DFT results

r2SCAN + Boltzmann transport run on Si-terminated fluorite NiSi2(111) under a thin melt-quenched Si3N4 layer, 51 atoms/nm² layer, mean of 2 samples, as-cut d_12 = 0.78 Å from top layer to next (Ni) layer, surface cell 151 Å² (remark: this method missed its lab check on pure metals; a learned potential made the layer) finished: non-specularity 1 − p of electron scattering (0 if specular) = 0.740, resistivity size-effect coefficient per surface, Δρ × t, thick-film limit = 22.44 μΩ cm nm
LAK + Boltzmann transport run on Ta-adsorbed NiSi(010) surface in the MnP structure, 1 Ta atom per cell, surface area per cell: 114 Å² (remark: the same calculation in r2SCAN missed its lab check on pure metals) finished: non-specularity 1 − p of electron scattering (0 if specular) = 0.917, direction-averaged (ρ − ρ_bulk)·d per surface of a thick film = 19.94 μΩ cm nm, thickness-normalised excess resistivity Δρ·d for one surface of a thick film, current in the [100] direction = 15.25 μΩ cm nm, thickness-normalised excess resistivity Δρ·d for one surface of a thick film, current in the [001] direction = 24.62 μΩ cm nm, diffuse scattering cross section per defect = 58.9 Å², increase in ρt over the clean surface, normalized to 1 defect per nm² = 12.80 μΩ cm nm
LAK + Boltzmann transport run on fcc Rh(110) after random deposition of 16.3 O atoms per nm² and a subsequent anneal, 2 structures sampled and averaged, surface repeat unit of 123 Å² (remark: the same calculation in r2SCAN missed its lab check; a lower electronic state was found but not used) finished: non-specularity 1 − p of electron scattering (0 if specular) = 0.913, direction-averaged (ρ − ρ_bulk)·d per surface of a thick film = 5.43 μΩ cm nm, thickness-normalised excess resistivity Δρ·d for one surface of a thick film, current in the [11̄0] direction = 4.27 μΩ cm nm, thickness-normalised excess resistivity Δρ·d for one surface of a thick film, current in the [001] direction = 6.58 μΩ cm nm
PBEsol + Boltzmann transport run on Al-terminated CsCl-type NiAl(100) with 3.8 Cl atoms per nm², deposited at random and annealed, 2 structures sampled and averaged, surface repeat unit of 131 Å² (remark: the same calculation in r2SCAN missed its lab check on pure metals) finished: non-specularity 1 − p of electron scattering (0 if specular) = 0.286, resistivity size-effect coefficient per surface, Δρ × t, thick-film limit = 3.28 μΩ cm nm
LAK + Boltzmann transport run on flat (110) face of RuSi in the CsCl structure, with no adatoms or overlayer, primitive in-plane cell (remark: the same calculation in r2SCAN missed its lab check on pure metals) finished: non-specularity 1 − p of electron scattering (0 if specular) = 0.288, direction-averaged (ρ − ρ_bulk)·d per surface of a thick film = 9.29 μΩ cm nm, thickness-normalised excess resistivity Δρ·d for one surface of a thick film, current in the [001] direction = 4.25 μΩ cm nm, thickness-normalised excess resistivity Δρ·d for one surface of a thick film, current in the [11̄0] direction = 14.38 μΩ cm nm, pre-relaxation diffuseness 1 - p of electron scattering (0 if perfectly specular) = 0.357, (ρ_film − ρ_0)·t/2 for a thick film with two identical, totally diffuse surfaces = 32.32 μΩ cm nm
LAK + Boltzmann transport run on atomically smooth, adsorbate-free Ru-terminated RuAl(210) with the CsCl structure, primitive in-plane cell (remark: the same calculation in r2SCAN missed its lab check on pure metals) finished: non-specularity 1 − p of electron scattering (0 if specular) = 0.681, direction-averaged (ρ − ρ_bulk)·d per surface of a thick film = 6.88 μΩ cm nm, thickness-normalised excess resistivity Δρ·d for one surface of a thick film, current in the [001] direction = 1.21 μΩ cm nm, thickness-normalised excess resistivity Δρ·d for one surface of a thick film, current in the [12̄0] direction = 12.47 μΩ cm nm, pre-relaxation diffuseness 1 - p of electron scattering (0 if perfectly specular) = 0.676, (ρ_film − ρ_0)·t/2 for a thick film with two identical, totally diffuse surfaces = 10.10 μΩ cm nm
PBEsol + Boltzmann transport run on H-adsorbed RhSi(010) surface in the MnP structure, 1 H atom per cell, surface area per cell: 142 Å² (remark: the same calculation in r2SCAN missed its lab check on pure metals) finished: non-specularity 1 − p of electron scattering (0 if specular) = 0.776, direction-averaged (ρ − ρ_bulk)·d per surface of a thick film = 148.77 μΩ cm nm, thickness-normalised excess resistivity Δρ·d for one surface of a thick film, current in the [100] direction = 246.25 μΩ cm nm, thickness-normalised excess resistivity Δρ·d for one surface of a thick film, current in the [001] direction = 51.29 μΩ cm nm, diffuse scattering cross section per defect = 6.1 Å², increase in ρt over the clean surface, normalized to 1 defect per nm² = 11.75 μΩ cm nm
r2SCAN + Boltzmann transport run on fcc Al(111) with one adsorbed H atom per cell, 111 Å² surface cell (remark: this method missed its lab check) finished: non-specularity 1 − p of electron scattering (0 if specular) = 0.512, resistivity size-effect coefficient per surface, Δρ × t, thick-film limit = 4.85 μΩ cm nm, diffuse scattering cross section per defect = 3.9 Å², increase in ρt over the clean surface, normalized to 1 defect per nm² = 0.37 μΩ cm nm
PBEsol + spin-orbit coupling + Boltzmann transport run on fcc Ir(100) with 7.6 C atoms per nm², deposited at random and annealed, mean of 2 samples, 118 Å² surface cell (remark: the same calculation in r2SCAN missed its lab check) finished: non-specularity 1 − p of electron scattering (0 if specular) = 0.719, resistivity size-effect coefficient per surface, Δρ × t, thick-film limit = 5.53 μΩ cm nm
PBEsol + Boltzmann transport run on CoSi₂(100) (CaF2 structure type, Si termination) + 1 adsorbed N atom per surface unit of the calculation, surface area per cell: 113 Å² (remark: the same calculation in r2SCAN missed its lab check on pure metals; the bare face reconstructs in this cell; includes a change of the whole surface's reconstruction) finished: non-specularity 1 − p of electron scattering (0 if specular) = 0.587, resistivity size-effect coefficient per surface, Δρ × t, thick-film limit = 9.71 μΩ cm nm, diffuse scattering cross section per defect = -5.5 Å², increase in ρt over the clean surface, normalized to 1 defect per nm² = -0.91 μΩ cm nm
LAK + Boltzmann transport run on hcp Ru(101̄0) with an O coverage of 4.3 atoms/nm², randomly deposited and annealed, mean of 2 samples, cut with its top layer 0.78 Å above the next, 92 Å² surface cell (remark: the same calculation in r2SCAN missed its lab check) finished: non-specularity 1 − p of electron scattering (0 if specular) = 0.833, direction-averaged (ρ − ρ_bulk)·d per surface of a thick film = 5.63 μΩ cm nm, thickness-normalised excess resistivity Δρ·d for one surface of a thick film, current in the [12̄10] direction = 7.42 μΩ cm nm, thickness-normalised excess resistivity Δρ·d for one surface of a thick film, current in the [0001] direction = 3.85 μΩ cm nm
LAK + Boltzmann transport run on Si-terminated CaF2-type NiSi₂(111) with randomly deposited, annealed O at a coverage of 15.9 atoms nm⁻², average of 2 samples, as-cut top layer 0.78 Å above the next (Ni) layer, surface cell area 151 Å² (remark: the same calculation in r2SCAN missed its lab check on pure metals) finished: non-specularity 1 − p of electron scattering (0 if specular) = 0.747, resistivity size-effect coefficient per surface, Δρ × t, thick-film limit = 23.40 μΩ cm nm
LAK + Boltzmann transport run on clean and atomically smooth fcc Cu(100) surface, primitive in-plane cell (remark: the same calculation in r2SCAN missed its lab check) finished: non-specularity 1 − p of electron scattering (0 if specular) = 0.005, resistivity size-effect coefficient per surface, Δρ × t, thick-film limit = 0.06 μΩ cm nm, pre-relaxation diffuseness 1 - p of electron scattering (0 if perfectly specular) = 0.004, (ρ_film − ρ_0)·t/2 for a thick film with two identical, totally diffuse surfaces = 11.40 μΩ cm nm
r2SCAN + Boltzmann transport run on C54 TiSi2(001) with one adsorbed C atom per cell, 157 Å² surface cell, with a the shortest axis and c the longest (remark: this method missed its lab check on pure metals; the bare face reconstructs in this cell) finished: non-specularity 1 − p of electron scattering (0 if specular) = 0.485, direction-averaged (ρ − ρ_bulk)·d per surface of a thick film = 7.97 μΩ cm nm, thickness-normalised excess resistivity Δρ·d for one surface of a thick film, current in the [100] direction = 7.97 μΩ cm nm, thickness-normalised excess resistivity Δρ·d for one surface of a thick film, current in the [010] direction = 7.96 μΩ cm nm, diffuse scattering cross section per defect = 34.9 Å², increase in ρt over the clean surface, normalized to 1 defect per nm² = 5.74 μΩ cm nm
LAK + Boltzmann transport run on L12 Al3Zr(111) under a thin melt-quenched SiO2 layer, layer of 39 atoms per nm², mean of 2 samples, 116 Å² surface cell (remark: the same calculation in r2SCAN missed its lab check on pure metals; a learned potential made the layer; a wider cell would probably scatter more) finished: non-specularity 1 − p of electron scattering (0 if specular) = 0.639, resistivity size-effect coefficient per surface, Δρ × t, thick-film limit = 11.23 μΩ cm nm
PBEsol + Boltzmann transport run on D022 Al3Hf(112) with one adsorbed F atom per cell, surface area per cell: 116 Å² (remark: the same calculation in r2SCAN missed its lab check on pure metals) finished: non-specularity 1 − p of electron scattering (0 if specular) = 0.851, direction-averaged (ρ − ρ_bulk)·d per surface of a thick film = 22.51 μΩ cm nm, thickness-normalised excess resistivity Δρ·d for one surface of a thick film, current in the [111̄] direction = 27.57 μΩ cm nm, thickness-normalised excess resistivity Δρ·d for one surface of a thick film, current in the [11̄0] direction = 17.46 μΩ cm nm, diffuse scattering cross section per defect = 16.1 Å², increase in ρt over the clean surface, normalized to 1 defect per nm² = 4.25 μΩ cm nm